First-principles data

| Crystal | Space group | System | Method | Remark | Work function Φ [eV] |
|---|---|---|---|---|---|
| (010) Ru2WV3 surface | Cmmm | film 12.7 angstroms in thickness | PBEsol | - | 4.86 |
| (001) PdPtMg3 surface | Cmcm | film 9.1 angstroms in thickness | r2SCAN | - | 4.14 |
| (100) GaMnNi2 surface | I4/mmm | film 7.5 angstroms in thickness | r2SCAN | - | 4.44 |
| (110) GaCu2Ti3 surface | P4/mmm | film 5.9 angstroms in thickness | PBEsol | - | 3.99 |
| (110) CuRuYLa surface | F-43m | film 7.3 angstroms in thickness | vdW-DF3-opt1 | - | 3.37 |
| (100) AgPt5 surface | Cmmm | film 7.9 angstroms in thickness | r2SCAN | - | 5.37 |
| (100) Ga3ZnCa surface | I4mm | film 8.3 angstroms in thickness | r2SCAN | - | 4.03 |
| RhIr3 | - | (111)-oriented slab, ≈9 Å thick, Rh → Zr substitution at the outermost Rh sites | HSE06 | - | 4.77 |
| (001) Sn2Pt3 surface | Pnma | film 8.8 angstroms in thickness | PBEsol | - | 4.92 |
| (110) CoIr2Ru surface | P4/mmm | film 7.5 angstroms in thickness | optPBE-vdW | - | 5.39 |
| Au3Al2 | R-3m | (0001) surface, 10.3 Å film | r²SCAN+D4 | - | 4.39 |
| (010) Cr2MnTeO8 surface | Cmmm | film 9.6 angstroms in thickness | r2SCAN | not the ground state | 6.41 |